Simulation summary

Al(Me-amd)(CH3)2 adsorbed on Cu(111) (Me-amd: N,N'-dimethylacetamidinate) was studied in rev-vdW-DF2, where its adsorption-induced change in zero-point energy equals 0.04 eV, its net Bader charge of the adsorbate equals 0.06 e, its adsorbate-induced work function change, one adsorbate per 0.9 nm² equals -1.20 eV and its highest-frequency harmonic mode of the adsorbate equals 3079 1/cm.
Within rev-vdW-DF2, HCHO adsorbed on Hf/N-terminated HfN(100) (remark: the program warned about an electronic state) is found to have an adsorption-induced change in zero-point energy of 0.06 eV, a net Bader charge of the adsorbate of -1.16 e, an adsorbate-induced work function change, one adsorbate per 1.03 nm² of 0.51 eV and a highest-frequency harmonic mode of the adsorbate of 2868 1/cm.
adsorbed cyclo-CH₂CH₂CH₂CH₂CH₂ on the (111) surface of iridium was studied in rev-vdW-DF2, where its adsorption-induced change in zero-point energy equals -0.08 eV, its net Bader charge of the adsorbate equals 0.07 e, its adsorbate-induced work function change, one adsorbate per 1.03 nm² equals -0.78 eV and its highest-frequency harmonic mode of the adsorbate equals 2998 1/cm.
Within rev-vdW-DF2, (CH₃)₃CNH₂ adsorbed on Si-terminated t-WSi₂(112) is found to have an adsorption-induced change in zero-point energy of 0.07 eV, a net Bader charge of the adsorbate of -0.01 e, an adsorbate-induced work function change, one adsorbate per 1.24 nm² of -1.19 eV and a highest-frequency harmonic mode of the adsorbate of 3316 1/cm.
Within rev-vdW-DF2, TiCl₄(ads) on Si-terminated TiSi₂(111), C54 phase is found to have an adsorption-induced change in zero-point energy of 0 eV, a net Bader charge of the adsorbate of -0.67 e, an adsorbate-induced work function change, one adsorbate per 1.36 nm² of 0.62 eV and a highest-frequency harmonic mode of the adsorbate of 404 1/cm.
N₂ adsorbed on Ru/Si-terminated CsCl-type RuSi(110) was studied in rev-vdW-DF2, where its adsorption-induced change in zero-point energy equals 0.06 eV, its net Bader charge of the adsorbate equals -0.20 e, its adsorbate-induced work function change, one adsorbate per 0.97 nm² equals 0.01 eV and its highest-frequency harmonic mode of the adsorbate equals 2165 1/cm.
Within rev-vdW-DF2, SiH3CH3 adsorbed on Si-terminated ZrSi2(021) (axes c < a < b) is found to have an adsorption-induced change in zero-point energy of 0.02 eV, a net Bader charge of the adsorbate of -0.04 e, an adsorbate-induced work function change, one adsorbate per 0.92 nm² of -0.55 eV and a highest-frequency harmonic mode of the adsorbate of 3027 1/cm.
TaF₃_ad on N-term. ε-TaN(101̄1) was studied in rev-vdW-DF2, where its adsorption-induced change in zero-point energy equals 0.03 eV, its net Bader charge of the adsorbate equals -0.03 e, its adsorbate-induced work function change, one adsorbate per 1.12 nm² equals 0.63 eV and its highest-frequency harmonic mode of the adsorbate equals 629 1/cm.
Co(acac)2 adsorbed on Si-terminated CoSi2(111) (acac: acetylacetonate) was studied in rev-vdW-DF2, where its adsorption-induced change in zero-point energy equals -0.03 eV, its net Bader charge of the adsorbate equals -1.51 e, its adsorbate-induced work function change, one adsorbate per 1.49 nm² equals -1.28 eV and its highest-frequency harmonic mode of the adsorbate equals 3049 1/cm.
Within rev-vdW-DF2, BH₂Cl on Rh(111) (remark: some starts fell apart, so it may be short-lived) is found to have an adsorption-induced change in zero-point energy of -0.03 eV, a net Bader charge of the adsorbate of -0.09 e, an adsorbate-induced work function change, one adsorbate per 1.01 nm² of -0.17 eV and a highest-frequency harmonic mode of the adsorbate of 1694 1/cm.
Within rev-vdW-DF2, CH₃I on Mo/N-terminated β-Mo₂N(001) is found to have an adsorption-induced change in zero-point energy of -0.02 eV, a net Bader charge of the adsorbate of -0.15 e, an adsorbate-induced work function change, one adsorbate per 1.08 nm² of -0.40 eV and a highest-frequency harmonic mode of the adsorbate of 3110 1/cm.
Mo(CO)6 adsorbed on Mo(111) was studied in rev-vdW-DF2, where its adsorption-induced change in zero-point energy equals -0.1 eV, its net Bader charge of the adsorbate equals -3.29 e, its adsorbate-induced work function change, one adsorbate per 1.55 nm² equals 0.59 eV and its highest-frequency harmonic mode of the adsorbate equals 2007 1/cm.
CH3CH(CH3)NCH2 adsorbed on Ni/Si-terminated NiSi(111) was studied in rev-vdW-DF2, where its adsorption-induced change in zero-point energy equals 0.06 eV, its net Bader charge of the adsorbate equals -1.38 e, its adsorbate-induced work function change, one adsorbate per 1.16 nm² equals -0.80 eV and its highest-frequency harmonic mode of the adsorbate equals 3015 1/cm.
Within rev-vdW-DF2, SiCl₂I₂(ads) on the mixed Mo–Si termination of tetragonal MoSi₂(110) is found to have an adsorption-induced change in zero-point energy of -0.01 eV, a net Bader charge of the adsorbate of -0.71 e, an adsorbate-induced work function change, one adsorbate per 1.25 nm² of 0.55 eV and a highest-frequency harmonic mode of the adsorbate of 468 1/cm.
Within rev-vdW-DF2, H₂O on Ru(101̄5) is found to have an adsorption-induced change in zero-point energy of 0.07 eV, a net Bader charge of the adsorbate of 0.02 e, an adsorbate-induced work function change, one adsorbate per 1.35 nm² of -0.11 eV and a highest-frequency harmonic mode of the adsorbate of 3504 1/cm.
the cyclo[C(CHCH₃)CHCHCHCH] ring on Ni-terminated Ni₂Si(100), δ phase, axes ordered b < a < c was studied in rev-vdW-DF2, where its adsorption-induced change in zero-point energy equals -0.02 eV, its net Bader charge of the adsorbate equals -0.37 e, its adsorbate-induced work function change, one adsorbate per 1.05 nm² equals -0.80 eV and its highest-frequency harmonic mode of the adsorbate equals 3107 1/cm.
AlHCl2 adsorbed on Co(0001) was studied in rev-vdW-DF2 (remark: a bond is so stretched that an adsorbate may be little more than its pieces; some starts fell apart, so it may be short-lived), where its adsorption-induced change in zero-point energy equals 0 eV, its net Bader charge of the adsorbate equals 0.00 e, its adsorbate-induced work function change, one adsorbate per 0.85 nm² equals 0.02 eV and its highest-frequency harmonic mode of the adsorbate equals 1885 1/cm.
Within rev-vdW-DF2, SiCl₃I/TaSi₂(101̄2) (Si-terminated) is found to have an adsorption-induced change in zero-point energy of 0.02 eV, a net Bader charge of the adsorbate of -0.04 e, an adsorbate-induced work function change, one adsorbate per 1.53 nm² of -0.08 eV and a highest-frequency harmonic mode of the adsorbate of 579 1/cm.
Within rev-vdW-DF2, CH3I adsorbed on N/Ti-terminated TiN(100) is found to have an adsorption-induced change in zero-point energy of 0.01 eV, a net Bader charge of the adsorbate of -0.03 e, an adsorbate-induced work function change, one adsorbate per 1.07 nm² of -0.21 eV and a highest-frequency harmonic mode of the adsorbate of 3095 1/cm.
adsorbed Al(C₂H₅)I₂ on the Al-terminated γ-TiAl(110) surface was studied in rev-vdW-DF2 (remark: some starts fell apart, so it may be short-lived), where its adsorption-induced change in zero-point energy equals -0.01 eV, its net Bader charge of the adsorbate equals -0.98 e, its adsorbate-induced work function change, one adsorbate per 1.37 nm² equals 0.41 eV and its highest-frequency harmonic mode of the adsorbate equals 2999 1/cm.
Within rev-vdW-DF2, HMe-amd adsorbed on Si-terminated IrSi(011) (axes b < a < c) (HMe-amd: N,N'-dimethylacetamidine) is found to have an adsorption-induced change in zero-point energy of 0.07 eV, a net Bader charge of the adsorbate of -0.07 e, an adsorbate-induced work function change, one adsorbate per 1.57 nm² of -1.28 eV and a highest-frequency harmonic mode of the adsorbate of 3072 1/cm.
Within rev-vdW-DF2, AlH₃ on the Al/Ni-terminated (110) surface of NiAl is found to have an adsorption-induced change in zero-point energy of 0.09 eV, a net Bader charge of the adsorbate of -0.01 e, an adsorbate-induced work function change, one adsorbate per 0.94 nm² of 0.07 eV and a highest-frequency harmonic mode of the adsorbate of 1885 1/cm.
Within rev-vdW-DF2, Al(C₂H₅)F₂ on the Al/Co-terminated (110) surface of CoAl is found to have an adsorption-induced change in zero-point energy of 0.01 eV, a net Bader charge of the adsorbate of -0.37 e, an adsorbate-induced work function change, one adsorbate per 0.91 nm² of -0.01 eV and a highest-frequency harmonic mode of the adsorbate of 2979 1/cm.
Within rev-vdW-DF2, HBr/Al₃Ta(110) (Al-terminated) is found to have an adsorption-induced change in zero-point energy of 0 eV, a net Bader charge of the adsorbate of -0.13 e, an adsorbate-induced work function change, one adsorbate per 1.4 nm² of 0.23 eV and a highest-frequency harmonic mode of the adsorbate of 2035 1/cm.
Ir(EtCp)(cod) adsorbed on Al/Ir-terminated IrAl(110) (cod: 1,5-cyclooctadiene) was studied in rev-vdW-DF2, where its adsorption-induced change in zero-point energy equals -0.05 eV, its net Bader charge of the adsorbate equals 0.02 e, its adsorbate-induced work function change, one adsorbate per 1.79 nm² equals -0.70 eV and its highest-frequency harmonic mode of the adsorbate equals 3152 1/cm.
Within rev-vdW-DF2, CH4 adsorbed on Si-terminated TiSi(210) (axes b < c < a) is found to have an adsorption-induced change in zero-point energy of 0.03 eV, a net Bader charge of the adsorbate of -0.04 e, an adsorbate-induced work function change, one adsorbate per 0.97 nm² of -0.35 eV and a highest-frequency harmonic mode of the adsorbate of 3074 1/cm.
CH3CHCH2 adsorbed on Si-terminated Mo3Si(110) was studied in rev-vdW-DF2, where its adsorption-induced change in zero-point energy equals 0.03 eV, its net Bader charge of the adsorbate equals -0.61 e, its adsorbate-induced work function change, one adsorbate per 1.35 nm² equals -0.32 eV and its highest-frequency harmonic mode of the adsorbate equals 3011 1/cm.
Within rev-vdW-DF2, Al(CH3CH(CH2)CH3)2Cl adsorbed on Al/Rh-terminated RhAl(110) (remark: an adsorbate has partly split) is found to have an adsorption-induced change in zero-point energy of -0.09 eV, a net Bader charge of the adsorbate of -0.07 e, an adsorbate-induced work function change, one adsorbate per 1.77 nm² of -0.31 eV and a highest-frequency harmonic mode of the adsorbate of 3006 1/cm.
Within rev-vdW-DF2, N₂H₄ on Pt(111) is found to have an adsorption-induced change in zero-point energy of 0.09 eV, a net Bader charge of the adsorbate of 0.35 e, an adsorbate-induced work function change, one adsorbate per 1.29 nm² of -0.67 eV and a highest-frequency harmonic mode of the adsorbate of 3385 1/cm.
Within rev-vdW-DF2, C₂H₆ on Ni(111) is found to have an adsorption-induced change in zero-point energy of 0 eV, a net Bader charge of the adsorbate of -0.02 e, an adsorbate-induced work function change, one adsorbate per 0.85 nm² of -0.27 eV and a highest-frequency harmonic mode of the adsorbate of 3009 1/cm.
P(CH3)3 adsorbed on Al-terminated θ-CuAl2(001) was studied in rev-vdW-DF2, where its adsorption-induced change in zero-point energy equals 0.04 eV, its net Bader charge of the adsorbate equals -0.10 e, its adsorbate-induced work function change, one adsorbate per 1.46 nm² equals -0.83 eV and its highest-frequency harmonic mode of the adsorbate equals 3027 1/cm.
Al(N(CH3)2)3 adsorbed on Al-terminated Al3Ti(110) was studied in rev-vdW-DF2, where its adsorption-induced change in zero-point energy equals 0.04 eV, its net Bader charge of the adsorbate equals -0.93 e, its adsorbate-induced work function change, one adsorbate per 1.87 nm² equals -0.48 eV and its highest-frequency harmonic mode of the adsorbate equals 3010 1/cm.